Formula; Space group; Case; Functional; Formation enthalpy [eV]
ZrTa2Al4; I4/mmm, tetragonal; neutral antisite Al on the Zr sublattice, 28-atom host supercell, chemical potentials taken from the elemental phases; MACE-MPA-0 (machine-learned potential); 2.4